Simulation summary

Crystal	Method	Nearest Ru neighbor distance in the transition-state geometry of the most favorable hop [Å]	Height above the topmost atom of the clean surface at the saddle point of the lowest-barrier hop [Å]	net atomic charge from Bader analysis at the saddle of the easiest hop [e]	Magnitude of the adatom's Hirshfeld spin moment at the transition state of the lowest-barrier hop [μ_B]
single adsorbed manganese atom on (0001)-oriented ruthenium strained 1.5% in biaxial tension	r2SCAN+rVV10	2.49	2.01	0.58	4.55